First-principles data

crystal  case  functional  remark  quadrupole coupling C_Q of ⁶⁷Zn [MHz]
a-InGaZnO₄  Zn atom (bonded to 5 O; 3.89 Å from the defect) at an O vacancy holding one H (charge -1; as H on metal; the missing O was bonded to 1 In, 1 Ga and 1 Zn; nearest metals Zn at 2.0 Å, In at 2.1 Å, Ga at 2.2 Å, Ga at 2.6 Å and Ga at 2.9 Å)  HSE06 on r²SCAN geometries  such values missed their lab check; a learned potential made the glass; it may ionize in a larger cell; metals trap two of the electrons, and in HSE06 such forms are almost never as stable as charge +1  -28.4